DFT results

reaction of adsorbed H2O with adsorbed O to give 2 adsorbed OH on Mo(110) / harmonic transition-state theory on rev-vdW-DF2 (remark: this method missed its lab check on barriers; a lower minimum lies just before the saddle) / log10 k_fwd (s⁻¹ per site, unit coverages) at 200 °C: 10.2 / log10 k_fwd (s⁻¹ per site, unit coverages) at 300 °C: 10.5 / log10 k_fwd (s⁻¹ per site, unit coverages) at 400 °C: 10.6
reaction Ru(CH3C(O)CHC(CH2)O)(acac)(CO)2* → Ru(acac)(CO)2* + CH3C(O)CHC(CH2)O* on Ru(10-15), acac: acetylacetonate / harmonic transition-state theory on r2SCAN+rVV10//rev-vdW-DF2 (remark: the same calculation in rev-vdW-DF2 missed its lab check on barriers; the barrier may be far too high, as the path may not begin at the reactant's lowest pose) / log₁₀ of the forward rate constant kf (s⁻¹) at 200 °C: 7.0 / log₁₀ of the forward rate constant kf (s⁻¹) at 300 °C: 8.1 / log₁₀ of the forward rate constant kf (s⁻¹) at 400 °C: 8.8 / log10(k_rev/s⁻¹) at 300 °C, per site at unit coverages: -1.3
dissociation of adsorbed CH3CH2CH2CH3 into adsorbed CH3CH2CH2CH2 and H on the Co/Si-terminated CoSi(100) surface / harmonic transition-state theory on r2SCAN+rVV10//rev-vdW-DF2 (remark: the same calculation in rev-vdW-DF2 missed its lab check on barriers; the barrier may be too low, as DFT didn't follow the whole path; the slab's lower magnetic state isn't used) / log₁₀ of the forward rate constant kf (s⁻¹) at 200 °C: 5.1 / log₁₀ of the forward rate constant kf (s⁻¹) at 300 °C: 6.3 / log₁₀ of the forward rate constant kf (s⁻¹) at 400 °C: 7.2 / log10(k_rev/s⁻¹) at 300 °C, per site at unit coverages: 6.2 / log10 of the reactive uptake coefficient per gas-surface collision at T = 300 °C: -4.1
the reaction H2O* + I* → HI* + OH* on Al-terminated θ-CuAl2(001) / harmonic transition-state theory on r2SCAN+rVV10//rev-vdW-DF2 (remark: the same calculation in rev-vdW-DF2 missed its lab check on barriers) / log10 k_fwd (s⁻¹ per site, unit coverages) at 200 °C: 5.7 / log10 k_fwd (s⁻¹ per site, unit coverages) at 300 °C: 6.8 / log10 k_fwd (s⁻¹ per site, unit coverages) at 400 °C: 7.6 / log10(k_rev/s⁻¹) at 300 °C, per site at unit coverages: 10.4
reaction Rh(Me-amd)* + H* → Rh* + HMe-amd* on Rh(111), HMe-amd: N,N'-dimethylacetamidine, Me-amd: N,N'-dimethylacetamidinate / harmonic transition-state theory on optB88-vdW//rev-vdW-DF2 (remark: the same calculation in rev-vdW-DF2 missed its lab check on barriers; the saddle is only one stage's, and another may be higher; DFT didn't follow the whole path) / log10 k_fwd (s⁻¹ per site, unit coverages) at 200 °C: 7.2 / log10 k_fwd (s⁻¹ per site, unit coverages) at 300 °C: 8.4 / log10 k_fwd (s⁻¹ per site, unit coverages) at 400 °C: 9.2 / log10(k_rev/s⁻¹) at 300 °C, per site at unit coverages: 11.4
I loss from SiFI2* to give SiFI* and I* on Si-terminated C49-TiSi2(021) (a axis shortest, b axis longest) / harmonic transition-state theory on optB88-vdW//rev-vdW-DF2 (remark: the same calculation in rev-vdW-DF2 missed its lab check on barriers; no saddle, as the path falls straight to the products) / log₁₀ of the forward rate constant kf (s⁻¹) at 200 °C: 11.0 / log₁₀ of the forward rate constant kf (s⁻¹) at 300 °C: 11.2 / log₁₀ of the forward rate constant kf (s⁻¹) at 400 °C: 11.3 / log10(k_rev/s⁻¹) at 300 °C, per site at unit coverages: 4.5
the reaction OH* → H* + O* on Ni/Si-terminated NiSi(010) (axes b < a < c) / harmonic transition-state theory on RPBE//rev-vdW-DF2 / log₁₀ of the forward rate constant kf (s⁻¹) at 200 °C: 2.0 / log₁₀ of the forward rate constant kf (s⁻¹) at 300 °C: 3.8 / log₁₀ of the forward rate constant kf (s⁻¹) at 400 °C: 5.1 / log10(k_rev/s⁻¹) at 300 °C, per site at unit coverages: 0.5
reaction Ir(MeCp)* + H* → Ir* + MeCpH* on Ir(111), MeCpH: 1-methylcyclopentadiene / harmonic transition-state theory on rev-vdW-DF2 (remark: this method missed its lab check on barriers; the saddle is only one stage's, and another may be higher; a much lower path may exist; DFT didn't follow the whole path) / log10 k_fwd (s⁻¹ per site, unit coverages) at 200 °C: -8.5 / log10 k_fwd (s⁻¹ per site, unit coverages) at 300 °C: -5.1 / log10 k_fwd (s⁻¹ per site, unit coverages) at 400 °C: -2.7 / log10(k_rev/s⁻¹) at 300 °C, per site at unit coverages: 6.7
the reaction Al(CH3)2* + RuCl2(CO)3* → Al(CH3)2Cl* + RuCl(CO)3* on Al-terminated RuAl(100) / harmonic transition-state theory on rev-vdW-DF2 (remark: this method missed its lab check on barriers; close to its periodic image, so may depend on the cell's size; no saddle, as the path falls straight to the products) / log10 k_fwd (s⁻¹ per site, unit coverages) at 200 °C: 13.0 / log10 k_fwd (s⁻¹ per site, unit coverages) at 300 °C: 13.1 / log10 k_fwd (s⁻¹ per site, unit coverages) at 400 °C: 13.1 / log10(k_rev/s⁻¹) at 300 °C, per site at unit coverages: 3.1
loss of one H atom from adsorbed CH3CH(CH3)NCHCNC(CH3)CH3 to the surface, forming CH3CH(CH3)NCHCNC(CH2)CH3* and H*, on Si-terminated NiSi2(111) / harmonic transition-state theory on optB88-vdW//rev-vdW-DF2 (remark: the same calculation in rev-vdW-DF2 missed its lab check on barriers) / log₁₀ of the forward rate constant kf (s⁻¹) at 200 °C: 6.6 / log₁₀ of the forward rate constant kf (s⁻¹) at 300 °C: 7.9 / log₁₀ of the forward rate constant kf (s⁻¹) at 400 °C: 8.8 / log10(k_rev/s⁻¹) at 300 °C, per site at unit coverages: 5.6
loss of one H atom from adsorbed CH3CH to the surface, forming CH2CH* and H*, on Al-terminated Al3Ta(110) / harmonic transition-state theory on r2SCAN+rVV10//rev-vdW-DF2 (remark: the same calculation in rev-vdW-DF2 missed its lab check on barriers) / log₁₀ of the forward rate constant kf (s⁻¹) at 200 °C: 0.9 / log₁₀ of the forward rate constant kf (s⁻¹) at 300 °C: 2.9 / log₁₀ of the forward rate constant kf (s⁻¹) at 400 °C: 4.4 / log10(k_rev/s⁻¹) at 300 °C, per site at unit coverages: 8.2
reaction of adsorbed SiH4 with adsorbed Cl to give adsorbed SiH3 and HCl on silicon-terminated PtSi(011) (lattice constants b < a < c) / harmonic transition-state theory on RPBE//rev-vdW-DF2 (remark: a lower path, on which other bonds change too, may exist) / log10 k_fwd (s⁻¹ per site, unit coverages) at 200 °C: -3.5 / log10 k_fwd (s⁻¹ per site, unit coverages) at 300 °C: -0.9 / log10 k_fwd (s⁻¹ per site, unit coverages) at 400 °C: 1.0 / log10(k_rev/s⁻¹) at 300 °C, per site at unit coverages: 4.4
Si2Cl6* → 2 SiCl3* on the Si-terminated IrSi(011) surface (b < a < c) / harmonic transition-state theory on r2SCAN+rVV10//rev-vdW-DF2 (remark: the same calculation in rev-vdW-DF2 missed its lab check on barriers; only an estimate, as no saddle converged) / log₁₀ of the forward rate constant kf (s⁻¹) at 200 °C: 3.8 / log₁₀ of the forward rate constant kf (s⁻¹) at 300 °C: 5.3 / log₁₀ of the forward rate constant kf (s⁻¹) at 400 °C: 6.4 / log10(k_rev/s⁻¹) at 300 °C, per site at unit coverages: -19.4 / log10 of the reactive uptake coefficient per gas-surface collision at T = 300 °C: -6.2
dissociation of adsorbed HCN into adsorbed CN and H on the Co/Si-terminated CoSi2(110) surface / harmonic transition-state theory on r2SCAN+rVV10//rev-vdW-DF2 (remark: the same calculation in rev-vdW-DF2 missed its lab check on barriers) / log₁₀ of the forward rate constant kf (s⁻¹) at 200 °C: 2.8 / log₁₀ of the forward rate constant kf (s⁻¹) at 300 °C: 4.6 / log₁₀ of the forward rate constant kf (s⁻¹) at 400 °C: 5.9 / log10(k_rev/s⁻¹) at 300 °C, per site at unit coverages: 5.3 / log10 of the reactive uptake coefficient per gas-surface collision at T = 300 °C: 0.0
the reaction H2O* → OH* + H* on Ni-terminated δ-Ni2Si(100) (axes b < a < c) / harmonic transition-state theory on RPBE//rev-vdW-DF2 / log₁₀ of the forward rate constant kf (s⁻¹) at 200 °C: 1.5 / log₁₀ of the forward rate constant kf (s⁻¹) at 300 °C: 3.3 / log₁₀ of the forward rate constant kf (s⁻¹) at 400 °C: 4.6 / log10(k_rev/s⁻¹) at 300 °C, per site at unit coverages: 2.7 / log10 of the reactive uptake coefficient per gas-surface collision at T = 300 °C: -9.1
elementary step Al(C2H5)3* + Ti(CH3)Cl3* → Al(C2H5)3Cl* + Ti(CH3)Cl2* on the Al-terminated (110) surface of γ-TiAl / harmonic transition-state theory on optB88-vdW//rev-vdW-DF2 (remark: the same calculation in rev-vdW-DF2 missed its lab check on barriers; the saddle is only one stage's, and another may be higher; DFT didn't follow the whole path) / log10 k_fwd (s⁻¹ per site, unit coverages) at 200 °C: 8.5 / log10 k_fwd (s⁻¹ per site, unit coverages) at 300 °C: 9.6 / log10 k_fwd (s⁻¹ per site, unit coverages) at 400 °C: 10.4 / log10(k_rev/s⁻¹) at 300 °C, per site at unit coverages: 10.9